Calculated properties

clean amorphous InGaZnO$_{4}$, surface Ga atom (bonded to 3 O, and to C of the adsorbate; 1.8 Å below the adsorbate-free surface's top heavy atom) beside intact adsorbed C2H4, coverage 0.86 per nm² by r2SCAN ΔSCF on r2SCAN+rVV10 geometries (remark: its lab check passed, but had no case like this; one small patch, and a learned potential made the glass; a bond of the surface opens) => Ga 2p3/2 CLS relative to the substrate component -0.32 eV, initial-state contribution to the Ga 2p3/2 core-level shift relative to the substrate peak -0.33 eV, ΔBE_final(Ga 2p3/2) vs. substrate peak 0.01 eV
gas-phase reaction Hf(CH3)2Cp2 + cyclo[OSiH2OSiH2] → Hf(OSiH2OSiH2CH3)(CH3)Cp2, second reactant: a molecular model of a siloxane ring of two Si; surface modeled: silica by transition-state theory with Eckart tunneling on PBE0-D3(BJ)//ωB97X-D3(BJ) (remark: not checked against measurements; overstated, as the saddle lies below the reactants) => common logarithm of the high-pressure limiting rate coefficient in cm³ molecule⁻¹ s⁻¹ at 100 °C -17.7, common logarithm of the high-pressure limiting rate coefficient in cm³ molecule⁻¹ s⁻¹ at 200 °C -17.4, common logarithm of the high-pressure limiting rate coefficient in cm³ molecule⁻¹ s⁻¹ at 300 °C -17.3, common logarithm of the high-pressure limiting rate coefficient in cm³ molecule⁻¹ s⁻¹ at 400 °C -17.1
rearranged form of α-cristobalite SiO2(101) with NH2, after replacing 3.7 NH2 per nm² by Cl, 1.63 nm² cell by HSE06//r2SCAN+rVV10 (remark: the surface is metastable, as it has a lower form) => E$_{HOMO}$ of the slab's top half (vs. vacuum level) -7.70 eV, E$_{CBM}$ − E$_{vac}$ for the slab's top half -1.26 eV
Al$_{2}$O$_{3}$(0001) (α phase, clean surface), Zr atom (bonded to 4 N, and to 3 O of the surface) of intact adsorbed Zr(NMe2)4, coverage 0.73 per nm² by HSE06 ΔSCF on r2SCAN+rVV10 geometries (remark: not checked against measurements; less sure for a transition metal in a compound) => core-level Zr 3d5/2 binding-energy shift (relative to Zr bonded to 4 N in gaseous Zr(NMe2)4) 1.81 eV
nickel disilicide (NiSi$_{2}$) [Fm-3m, no. 225], isolated 1.55 nm thick (111) slab, 15 atomic layers, both faces Si-terminated and cut 0.78 Å above the next Ni layer, 300 K, current along [1-21] by r2SCAN (remark: not checked against measurements) => ballistic-limit G/W 9.85 G₀/nm, ballistic conductance per unit area 0.491 ×10¹⁵ S/m², per-area ballistic conductance ratio (G/A)/(G/A)_bulk 0.859, electrical conductivity normalized to the bulk value for the same constant relaxation time 0.808
MeOH adsorbed on Si(111), with one H on each top Si atom, coverage 0.87 per nm², intact by r2SCAN+rVV10 => minimum non-bonding H···H separation, adsorbate to surface 2.07 Å, largest Δr(C–H) upon adsorption 0.002 Å, largest Δr(O–H) upon adsorption 0.002 Å, largest Δr(C–O) upon adsorption 0.001 Å
the aqueous cleavage of the Si-O bond of Si(OSiH3)3-OH (a cluster model of SiO2) by HCl, 3 further explicit waters, etchant at 1 mol/L, its parts already together, direct path with no adduct by ωB97M-V/SMD//B3LYP-D4 (remark: this method missed its lab check) => Gibbs free energy of the reactant complex relative to the separated reactants at 25 °C 21.2 kJ mol⁻¹, ΔG(25 °C) for separated reactants → TS (Si–O cleavage with Si–Cl formation and 2 H transfers) 77.1 kJ mol⁻¹, G(product complex) − G(separated reactants) at 25 °C 55.5 kJ mol⁻¹
carbon-doped oxide (SiCOH) with one CH3 for every three Si (amorphous Si$_{30}$C$_{10}$O$_{55}$H$_{30}$ model), reaction Si-CH3 + H2 → Si-H + CH4 of one molecule with one Si-CH3 bond, mean over 3 typical bonds by PBE0-D3(BJ) on r2SCAN+rVV10 geometries (remark: the same calculation in r2SCAN+rVV10 missed its lab check on reaction energies; the glass is a bond-switching model) => ΔE$_{r}$ (free gas + empty glass → reacted glass + free gaseous byproduct, < 0 if favorable) -0.02 eV
INT2 for Si–Sn bond cleavage in SiF$_{3}$-SnH$_{3}$ (SiGeSn cluster model) by aqueous OH⁻, 3 further explicit waters, etchant at 1 mol/L, associative path; at this point: with the bond broken and a new group on the center by B3LYP-D4/C-PCM => interatomic distance r(Si-Sn) for the bond to the departing group 4.843 Å, internuclear separation R(Si–O) of the new bond 1.573 Å, angle of the new bond relative to the bond to the leaving group 76 °
clean Cu(111) vs. amorphous Ta$_{2}$O$_{5}$ with 4.7 OH/nm², initial uptake of tetrakis(ethylmethylamido)hafnium with no inhibitor, precursor at 10 Pa by transition-state theory on rev-vdW-DF2//r2SCAN+rVV10 (no better than guessing on published processes) (remark: this method missed its lab check on sticking probabilities; first steps on ideal surfaces, not a film's selectivity; one patch of a glass that a learned potential made; the slab has a lower form; this approach missed its lab check on selectivity; uptake on Cu(111) may be too high; uptake on Ta2O5 may be too high) => log10 of the Cu(111)/Ta$_{2}$O$_{5}$ uptake rate ratio at 150 °C 0.0, log10 of the Cu(111)/Ta$_{2}$O$_{5}$ uptake rate ratio at 250 °C -0.4, log10 of the Cu(111)/Ta$_{2}$O$_{5}$ uptake rate ratio at 350 °C -1.5
amorphous indium gallium zinc oxide with an atomic ratio of In:Ga:Zn = 4:1:1, In atom (bonded to 6 O at 2.07 to 2.39 Å), defect-free, quenched sample 1 by r2SCAN (remark: such values missed their lab check, which had only other elements; a learned potential made the glass; the sign means little, as η is near 1) => ¹¹⁵In quadrupolar coupling constant C_Q 184 MHz, asymmetry parameter of the nuclear quadrupole interaction 0.99
bare TiN(100) surface, reaction Mo(NtBu)2(NMe2)2 → Mo(NtBu)2(NMe2)* + NMe2* (Mo(NtBu)2(NMe2)2 = bis(tert-butylimido)bis(dimethylamido)molybdenum) at a full inhibitor layer of acetic acid (bound by AcOH → C2H3O2* + ½ H2; 5.6 per nm²), 1.78 nm² cell, gas at 10 Pa by transition-state theory on r2SCAN+rVV10 (remark: not checked against measurements; a higher saddle may lie on the way; a surface atom is drawn up, over an unknown barrier; from a constrained structure, not a true saddle; its electronic state is in doubt; the inhibitors move aside, over an unknown barrier; the product can fall back, so it assumes a further step that takes 1 s; with estimated vibrations) => log10 of the site-normalized net reaction rate in s⁻¹ at 150 °C, with competing channels neglected -51.6, log10 of the site-normalized net reaction rate in s⁻¹ at 250 °C, with competing channels neglected -45.4, log10 of the site-normalized net reaction rate in s⁻¹ at 350 °C, with competing channels neglected -41.2
Hf$_{2}$Si$_{2}$O$_{5}$N$_{2}$ in the amorphous state, reaction Si-N + NH3 → Si-NH2 + H-N of one molecule with one Si-N bond, at one 1.78 Å bond picked for a low transition state, with the attacked Si bonded to 2 O and 2 N, and the leaving N to 1 Si and 3 Hf at angles of 98°, 112° and 136° to the bond by r2SCAN+rVV10 (remark: this method missed its lab check on reaction energies; a learned potential made the glass; other bonds change too; the search is unsure in glasses with a metal) => G(products) − G(reactants) at 25 °C with each gas at 1 bar 0.11 eV, G(products) − G(reactants) at 400 °C with each gas at 1 bar 0.74 eV, G(products) − G(reactants) at 900 °C with each gas at 1 bar 1.54 eV
Si(NH$_{2}$)F$_{2}$-NHSiH$_{3}$ dissolved in water, before any attack on the bond shown by the dash by B3LYP-D4/C-PCM => interatomic distance r(Si-N) for the bond to the departing group 1.686 Å
MgAl$_{2}$O$_{4}$ in the amorphous state, reaction Mg-O + H2O → Mg-OH + H-O of one molecule with one Mg-O bond, at one 2.27 Å bond picked for a low transition state, with the attacked Mg bonded to 5 O, and the leaving O to 2 Al and 2 Mg at angles of 86°, 89° and 127° to the bond by PBE0-D3(BJ) on r2SCAN+rVV10 geometries (remark: barely checked against measurements; a learned potential made the glass; other bonds change too; probably about 0.2 eV too low, to judge by coupled cluster on molecules; the search is unsure in glasses with a metal; next to no barrier is left with zero-point energy) => barrier to reaction from the molecule's energetically most favourable state beside the bond 0.04 eV
hydroxylated monoclinic ZrO2(-111), with 4.5 bridging OH per nm², surface Zr atom (bonded to 6 O, and to S of the adsorbate; 1.7 Å below the adsorbate-free surface's top heavy atom; one of 2 alike) beside the adsorbed product of the step OH* + EtSH → SEt* + H2O, coverage 0.75 per nm² by PBEsol ΔSCF on r2SCAN+rVV10 geometries (remark: its lab check passed, but had no case like this; the product may have lower forms; less sure for a transition metal in a compound) => Zr 3d5/2 CLS relative to the substrate component -0.10 eV
Si nitride Si-N scission by HF (Si(NH$_{2}$)$_{2}$F-NHSiH$_{3}$ cluster, aqueous phase), 4 further explicit waters, etchant at 1 mol/L, associative path by PBE0-D3(BJ)/SMD//B3LYP-D4 (remark: this method missed its lab check; a structure keeps a stray imaginary mode; the vibrations don't confirm a saddle) => TS5 Gibbs free energy w.r.t. reactants at infinite separation (H transfer, 25 °C) -24.0 kJ mol⁻¹
nickel monosilicide (NiSi) [Pnma, no. 62], isolated 3 nm thick (010) slab, 18 atomic layers, 300 K, current along [100] by r2SCAN (remark: not checked against measurements) => ballistic-limit G/W 22.4 G₀/nm, ballistic conductance per unit area 0.577 ×10¹⁵ S/m², per-area ballistic conductance ratio (G/A)/(G/A)_bulk 0.892, electrical conductivity normalized to the bulk value for the same constant relaxation time 0.719
non-crystalline Si$_{3}$N$_{4}$ with 4.3 surface NH$_{2}$ and 4.3 surface NH per square nanometer, MoO2Cl2 adsorbed on a full inhibitor layer of 2,2,6,6-tetramethyl-3,5-heptanedione (enol) (bound by Hthd + NH2* → C11H19O2* + NH3; 1.7 per nm²), 1.16 nm² cell, gas at 10 Pa by transition-state theory on optB88-vdW//r2SCAN+rVV10 (remark: not checked against measurements; one patch of a glass that a learned potential made; the slab has a lower form; with estimated vibrations) => log10(θ) at adsorption-desorption equilibrium for the intact molecule, 400 °C, reactions ignored -9.5
oxygen interstitial defect in amorphous In-Ga-Zn oxide of metal composition In:Ga:Zn = 1:2:1, at a site where it rests at charge 0 as a peroxide ion, with O bonded to In at 2.14 Å, In at 2.20 Å, and O bonded to Zn at 2.01 Å, Zn at 2.21 Å, In at 2.25 Å by DD-PBE0 (remark: a learned potential made the glass; not checked against measurements, and a related check on crystals missed; a single hole may be bound too weakly; one site in one model) => U_eff -1.28 eV
amorphous indium gallium zinc oxide with an atomic ratio of In:Ga:Zn = 1:3:6, Ga atom (neighbours O at 1.84, 1.90 and 1.91 Å; H at 1.56 Å; nearest metal Zn at 2.91 Å; 1.56 Å from the defect) at an O vacancy holding one H (charge +1; as H on metal; the missing O was bonded to 1 In, 1 Ga and 1 Zn; nearest metals Ga at 2.0 Å, Zn at 2.3 Å, In at 2.7 Å, Zn at 3.3 Å and Zn at 3.5 Å) by r2SCAN (remark: not checked against measurements; a learned potential made the glass; includes a lasting rearrangement of the glass; without the cell's charged background, about 0.2 eV higher per unit of positive charge; with the core hole its sign may differ) => Ga 1s BE shift (initial state only) vs. mean Ga BE of the defect-free film 0.30 eV, Ga 1s BE shift (initial state only, same atom, defective minus pristine) 0.02 eV
In$_{2}$O$_{3}$ in the amorphous state, H atom (neighbours In at 1.90 Å (which has 5 O), In at 2.07 Å (5 O), In at 2.35 Å (5 O); nearest O at 2.79 and 2.80 Å) at an O vacancy holding two H (charge 0; as two H on metals; the missing O was bonded to 4 In; nearest metals In at 2.0 Å, In at 2.2 Å, In at 2.3 Å, In at 2.6 Å and In at 3.7 Å) by HSE06 on r2SCAN geometries (remark: such values missed their lab check, which had only other elements; a learned potential made the glass) => ²H quadrupole coupling C_Q (eQV_zz/h) 0.052 MHz, asymmetry parameter of the nuclear quadrupole interaction 0.24
polar orthorhombic (Pca21) Hf0.5Zr0.5O2 with Mg on 6.25% of the cation sites and compensating vacancies on 3.12% of the O sites, stress-free, one quasi-random Hf15Zr15Mg2O62 cell, lowest unconstrained path found for polarization reversal in 32 formula units by r2SCAN+rVV10 (remark: not checked against measurements) => polarisation switching barrier 25.8 meV per formula unit
[-111] symmetric tilt GB Σ13(431) of bcc-W by PBEsol (remark: not checked against measurements) => ideal work of separation 5.19 J/m²
Σ5 (001) twist grain boundary in rock-salt TaC by r2SCAN (remark: not checked against measurements) => GB energy 2.269 J/m², V$_{exc}$ per unit area 0.60 Å
amorphous indium gallium oxide with an atomic In:Ga ratio of 1:2, Ga atom (neighbours O at 1.80, 1.82, 1.91 and 2.06 Å; H at 1.94 Å; nearest metal Ga at 2.85 Å; 1.85 Å from the defect) at an O vacancy holding two H (charge +1; as H2; the missing O was bonded to 4 Ga; nearest metals Ga at 1.9 Å, Ga at 2.2 Å, Ga at 2.3 Å, Ga at 2.3 Å and Ga at 3.3 Å) by LAK on r2SCAN geometries (remark: a learned potential made the glass; this form is never the stable one in HSE06) => atomic s spin population ρ$_{s}$ in the PAW sphere 0.008 electrons, atomic p spin population (PAW sphere) 0.021 electrons, d-orbital spin population in the atom's PAW sphere 0.009 electrons
gas-phase dissociative ionization e⁻ + BHEt2 → BEt2⁺ + H + 2 e⁻ by CCSD(T)//ωB97X-D3(BJ) (remark: not checked against measurements) => thermochemical threshold at 0 K 10.34 eV
nitrogen impurity at the Σ5 (210)[001] symmetric tilt boundary in fcc rhodium, interstitial, 3.1 solute atoms per nm² by LAK + Landauer transport (remark: the same calculation in r2SCAN missed its lab check on pure metals' clean boundaries) => increase in resistance-area product over the clean boundary 0.089 fΩ m², RA product 0.391 fΩ m², average electron reflection coefficient 48.1 %, areal Landauer conductance 1.231 ×10¹⁵ S/m²
an O vacancy near the interface of SiO2 on Si0.75Ge0.25(001) strained to Si, 0.9 Å into the Si0.75Ge0.25 from interface 1, total charge 0, reaction: Si-Si + H2 → Si-H + H-Si by r2SCAN + harmonic transition-state theory (remark: one path at one site in one model; only H's modes are counted; no tunnelling; not checked against measurements) => kinetic isotope effect on the reverse rate constant, k$_{H}$/k$_{D}$, at 125 °C 2.1, kinetic isotope effect on the reverse rate constant, k$_{H}$/k$_{D}$, at 400 °C 1.7
gas-phase proton-transfer reaction SiBr$_{4}$ + CH$_{3}$OH → SiBr$_{3}$OCH$_{3}$ + HBr by ωB97X-D3(BJ) => newly formed Si–O bond distance in product 1 1.61 Å, Si-O Mayer BO (bond formed, product 1) 1.31, q$_{Hirshfeld}$(Si) in product 1 0.34 e, r(H–Br) for the bond formed in the second product 1.42 Å, H-Br Mayer BO (bond formed, product 2) 0.99
clean Si(001)-2×1 whose outermost atomic layer is Sb, reaction Ge (adatom) + Sb (top layer) → Ge (top layer) + Sb (adatom) (an adatom's exchange into the top layer), 2.36 nm² cell by RPBE//r2SCAN+rVV10 (remark: not checked against measurements) => E$_{act}$ 0.74 eV, reverse reaction barrier 0.54 eV
OH⁻-mediated Si–O bond scission in the SiO$_{2}$ model cluster Si(OSiH$_{3}$)F$_{2}$-OSiH$_{3}$ in water, 3 further explicit waters, etchant at 1 mol/L, associative path by DLPNO-CCSD(T)/CBS//B3LYP-D4 plus ωB97M-V/SMD solvation (remark: this method missed its lab check) => ΔG‡ at 25 °C (maximum rise in G from the reactants or any prior minimum) 66.8 kJ mol⁻¹, log10 of the pseudo-first-order Eyring rate constant per bond in s⁻¹ at 25 °C and 1 mol/L etchant 1.1